Simulation summary

| formula | space group | system | theory | volume per atom [Å³ per atom] |
|---|---|---|---|---|
| CuPt-ordered In2PAs | R3m | +3% biaxial strain in the (10-10) plane | GGA-PBEsol | 27.8 |
| Bi2Sn2Ni3 | Cm, no. 8 | - | DFT-LDA | 18.4 |